Computed values

1. ZrPtS2Se2, sheet, +0.8% biaxial strain in its plane: PBEsol (remark: doubtful) CBM depth below vacuum 5.21 eV
2. Cu6InSn (space group P4/mmm): MACE-MPA-0 (machine-learned potential) (remark: without LO-TO splitting) highest phonon wavenumber at q = 0 (without LO–TO splitting) 189 cm-1